Sn2O3 (ditin trioxide) [#148], +2.4% biaxial strain in the (0001) plane | ωB97X | computed VBM–CBM gap: 7.35 eV
Au3AsTe4 [I-42m], +1.5% biaxial strain in the (001) plane | HSE06 | mean atomic volume: 30.7 Å³ per atom